Task: estimate the DFT-HSE06 result for K incorporated on the Ga sublattice in gallium nitride.
Answer: PL FWHM (300 K, electron capture, initial charge -1) 0.54 eV

Q: What does DFT-HSE06 give for F incorporated on the S sublattice in AgCuCdSiS4 (I-4)?
A: The (0/+1) charge transition level above the VBM is 1.90 eV, the (0/+1) charge transition level below the CBM is 0.22 eV, the (−1/0) charge transition level above the VBM is 2.08 eV and the (−1/0) charge transition level below the CBM is 0.03 eV.

Q: What does r2SCAN+rVV10 with HSE06 band edges give for N incorporated on the Te sublattice in stannite Cu2ZnSiTe4 (I-42m) (at the chemical potential limit most favorable to the defect)?
A: The ΔHf (EF = E_VBM + Eg/2) is 3.08 eV.

Q: What does r2SCAN with HSE06 band edges give for N on S's site in Cu2CdSiSe3S (Cm)?
A: The unpaired electron count at charge 0 is 1 and the unpaired electron count at charge -1 is 0.00.

Task: estimate the DD-RSH-CAM result for I incorporated on the Se sublattice in Ba2B4Se13 (P2_1/c) (crystallographic site 4e, x/a = 0.46, y/b = 0.23, z/c = 0.94).
Answer: (0/+1) charge transition level above the VBM 1.10 eV, (0/+1) charge transition level below the CBM 1.61 eV, (−1/0) charge transition level above the VBM 1.30 eV and (−1/0) charge transition level below the CBM 1.41 eV

Task: estimate the DFT-r2SCAN result for the Ba8Hf3Sb4O24 (112) surface (I4/mmm) (outermost layer half a plane of Sb, subsurface Ba4O12, from the bulk band edges).
Answer: E_vac − E_VBM 5.21 eV

Q: What does r2SCAN+rVV10 give for the (0001) surface of Gd2(C3H2O6)3·6H2O (R32) (ending in 3 H over 3 H, 3 O and Gd, from the bulk band edges)?
A: The E_vac − E_CBM is 1.93 eV.

Q: What does r2SCAN with HSE06 band edges give for a vacant F site in BABF (P-62c) (at the chemical potential limit most favorable to the defect) (remark: further charges may be stable)?
A: The ΔHf (EF = E_VBM + Eg/2) is -0.03 eV.

Task: estimate the r2SCAN+rVV10 result for a neutral Te vacancy in rock-salt SnTe (Fm-3m) (Te-rich).
Answer: unrelaxed defect formation energy 2.70 eV and ΔM_net 0.0 μ_B

Task: estimate the r2SCAN with HSE06 band edges result for Cl on O's site in Li2Mg2P3O9N (P213) (site 12b at 0.01 0.89 0.21).
Answer: 0–0 transition energy for hole capture starting from charge state -1 4.22 eV, Franck–Condon shift for hole capture at charge -1 2.17 eV, mean phonon energy of the q → q + 1 hole-capture transition with q = -1 46 meV, Huang–Rhys factor S (lower bound, hole capture, q = -1) 47.0, classical NMP hole-capture barrier (initial charge state -1) 0.48 eV and luminescence band maximum for radiative capture of a hole by the defect with charge -1 2.05 eV

Q: What does r2SCAN+rVV10 give for a statistically disordered mixed crystal of AgAl(Te1−xSx)2 (x = 0.375) (I-42d)?
A: The mean first-shell distance R for Ag–Te pairs is 2.78 Å, the mean first-shell distance R for Ag–S pairs is 2.59 Å, the mean first-shell distance R for Al–Te pairs is 2.60 Å and the mean first-shell distance R for Al–S pairs is 2.29 Å.

Task: estimate the DFT-r2SCAN result for H at an interstitial site adjacent to H at an interstitial site in α-alumina (R-3c) (remark: a lower state of H_i–H_i(+3) may be missing).
Answer: (+2/+3) charge transition level above the VBM -0.43 eV

Task: estimate the DFT-r2SCAN result for a self-trapped hole polaron in strontium nitride fluoride (Fd-3m).
Answer: E_trap 0.45 eV, level energy relative to the VBM (E − E_VBM) 1.07 eV, lattice distortion energy 0.62 eV and migration barrier 0.04 eV

Q: What does DFT-r2SCAN give for the ordered inverse spinel magnesium gallate (110) surface (P4_122) (outermost layer half a plane of Ga, subsurface MgGaO4)?
A: The outward displacement of the outermost Ga atoms relative to the slab centre is -1.21 Å.

Task: estimate the r2SCAN+U result for the fluorite-type cobalt(II) fluoride (111) surface (outermost layer F, subsurface Co).
Answer: outward displacement of the outermost F atoms relative to the slab centre 0.03 Å

Task: estimate the r2SCAN with HSE06 band edges result for Mo on the Sr site in Sr3MoO6 (P2_1/c) (2a site at (0, 0, 0)) (remark: further charges may be stable).
Answer: unpaired electron count at charge +5 1, unpaired electron count at charge +4 0.00 and unpaired electron count at charge +3 1